Computed values

Within DFT (LDA), monoclinic Ge3HfSi2N8 (space group #5) is found to have an enthalpy of formation of -0.9 eV atom⁻¹.
cubic CsKAgGaF6 (space group #216) was studied in SevenNet-0 (machine-learned potential), where its enthalpy of formation equals -2.4 eV atom⁻¹.
monoclinic Na3InCo2O6 (space group #12) was studied in DFT (LDA), where its enthalpy of formation equals -1.6 eV atom⁻¹.
Within DFT-PBEsol, orthorhombic Fe2Co2PtNi (space group #38) is found to have an enthalpy of formation of -0.1 eV atom⁻¹.